DFT results

According to r²SCAN+D3(BJ), Ta substituting for Os in Li2OsCl6 [R-3] (1 in 4) has a ΔE_sub of -5.2 eV.
At the DFT-HSE06 level, a Nb_Mo center in Rb₂MoO₂S₂ [C2/c, monoclinic] (1-in-4 replacement) shows a ΔE_sub of -0.3 eV.
According to SevenNet-0 (machine-learned potential), a Mo_Ta center (15-fold site) in Ta₃GaC [Cmcm, orthorhombic] (1-in-18 replacement) has a ΔE_sub of 0.4 eV.
At the r²SCAN+SOC level, a Cu_Pt center in Sc₃Pt₂Au [P4/mmm, tetragonal] (1-in-8 replacement) (remark: doubtful: it includes the strain energy of another functional's geometry) shows a ΔE_sub of 1.8 eV.
According to DFT-PBEsol, a P_Se center in Cd₆S₅Se [P2/m, monoclinic] (1-in-4 replacement) has a ΔE_sub of 1.8 eV.
At the r²SCAN+rVV10 level, Sn substituting for Rh in VRh3 [Pm-3m] (1 in 24) shows a ΔE_sub of 0.1 eV.
At the PET-OMAD-S (machine-learned potential) level, a Sb_Al center in Co₂AlSi₂ [P3̄m1, trigonal] (1-in-6 replacement) shows a ΔE_sub of 2.4 eV.
At the DFT-HSE06 level, As substituting for Te in Ag2In2Se3Te [C2] (1 in 4) (remark: doubtful: it includes the strain energy of another functional's geometry) shows a ΔE_sub of 1.6 eV.
According to DFT-PBEsol, Pt substituting for Ni (next to 10 Cu and 2 Ni) in Ni5Cu7 [C2/m] (1 in 15) has a ΔE_sub of -0.3 eV.
At the r²SCAN+SOC level, a Pb_Pd center in pyrite-type palladium diselenide (1-in-8 replacement) (remark: doubtful) shows a ΔE_sub of 0.7 eV.
According to DFT-HSE06, Sb substituting for Ge in Pt2Ge [I4/mmm] (1 in 8) has a ΔE_sub of 0.6 eV.
At the PET-OMat-S (machine-learned potential) level, an Y_In center (4-fold site) in indium(II) telluride [I4/mcm, tetragonal] (1-in-16 replacement) shows a ΔE_sub of -2.0 eV.